DFT results

Formula  Case  Theory  Remark  Result
missing O atom near the interface of Al-doped HfO2/SiO2 on an Si(001) substrate  0.8 Å into the amorphous SiO2 from interface 2, the first interface of SiO2 with HfO2, total charge 0, reaction: Si-Si + HF → Si-F + H-Si  r2SCAN+rVV10  one path at one site in one model; may include a change elsewhere in the stack; not checked against measurements  energy of the initial state relative to the neutral site alone and HF in the gas -0.33 eV; energy of the transition state relative to the neutral site alone and HF in the gas 0.45 eV; energy of the final state relative to the neutral site alone and HF in the gas -1.79 eV
O vacancy close to the interface of polar 4H-SiC surfaces with nitrided SiO2  2.3 Å into the amorphous SiO2 from interface 1, the Si face, (0001), of 4H-SiC against nitrided SiO2, total charge 0, reaction: among the atoms of Si-Si + HF, a step that breaks Si-Si and F-H and forms Si-H, Si-H and Si-F  r2SCAN+rVV10  one path at one site in one model; not checked against measurements  energy of the initial state relative to the neutral site alone and HF in the gas -0.15 eV; energy of the final state relative to the neutral site alone and HF in the gas 0.03 eV